Simulation summary

tetragonal LiCu₅Ta₂Te₈ in P4̄m2, temperature: 300 / Boltzmann equation in r2SCAN+rVV10 / average frequency-normalised phonon linewidth at 300 K (Boltzmann transport, r2SCAN) 11.25 %
tetragonal CsAg₄InSnAs₄Se₁₂ in I4̄, temperature: 300 / Boltzmann equation in r2SCAN+rVV10 / average frequency-normalised phonon linewidth at 300 K (Boltzmann transport, r2SCAN) 13.30 %